Calculated properties

## rhombohedral AlCdSbTe (R3m)
PET-OMAD-S+D3(BJ) (machine-learned potential) results
average volume per atom: 30 Å³ per atom

## monoclinic Ca3Cd2P4 (C2/m)
GAM results
average volume per atom: 23 Å³ per atom

## trigonal Al2In4N5P (P3m1)
r2SCAN+rVV10 results
average volume per atom: 15 Å³ per atom

## tetragonal Ta2TiW (P4/mmm)
r2SCAN meta-GGA results
average volume per atom: 17 Å³ per atom

## rhombohedral MnRu (R-3m)
HSE06 hybrid DFT results
remark: not the ground state; doubtful
average volume per atom: 12 Å³ per atom

## monoclinic ordered MgHfAs0.5P1.5 (Pm), at 3 GPa
MACE-MPA-0 (machine-learned potential) results
average volume per atom: 19 Å³ per atom

## tetragonal AgCuTiZr (P4mm)
DFT (PBEsol) results
average volume per atom: 17 Å³ per atom

## tetragonal KLiNaSe4V (I-4)
WC results
average volume per atom: 27 Å³ per atom

## tetragonal AlBr5Cs2 (P4/mmm)
PET-MAD-S 1.6 (machine-learned potential) results
average volume per atom: 39 Å³ per atom

## Au2HgSiS2Se2 (Fmm2)
HISS+SOC results
average volume per atom: 23 Å³ per atom

## InGa5NP4As (R3)
LC-ωPBE results
average volume per atom: 19 Å³ per atom

## LaRu2Al2 (I4/mmm)
rMS-RPBEl results
average volume per atom: 19 Å³ per atom

## monoclinic Ag2In2MgSr (C2/m)
PET-MAD-S 1.6 (machine-learned potential) results
average volume per atom: 25 Å³ per atom

## triclinic ClH2Se (P1), at 4 GPa
rVV10 results
average volume per atom: 15 Å³ per atom

## monoclinic ordered KGa0.5In0.5O2 (P2/m)
r2SCAN+D3(BJ)-ATM results
average volume per atom: 13 Å³ per atom

## tetragonal Cl4Cs2RbTl (I4/mmm)
DFT (PBEsol) results
average volume per atom: 37 Å³ per atom